vdW-DF-cx run on monoclinic NbSnPtS6 (Cm), -0.8% biaxial strain in the (010) plane finished: density of states N(E) averaged over approximately EF ± 0.2 eV = 0.416 states/eV per atom
revPBE run on Ni7Pd (Fm-3m) finished: density of states N(E) averaged over approximately EF ± 0.2 eV = 1.562 states/eV per atom, near-EF spin polarization = -79.66 %, highest spin magnetic moment among all atomic sites = 0.740 Bohr magnetons
PBEsol run on tetragonal Co6PtNi (P4/mmm) finished: density of states N(E) averaged over approximately EF ± 0.2 eV = 1.114 states/eV per atom, near-EF spin polarization = -69.37 %, highest spin magnetic moment among all atomic sites = 1.685 Bohr magnetons
r2SCAN run on Sc2Ta2Al3 (P6/mmm), +1% biaxial strain in the (0001) plane, other dimensions held finished: density of states N(E) averaged over approximately EF ± 0.2 eV = 0.541 states/eV per atom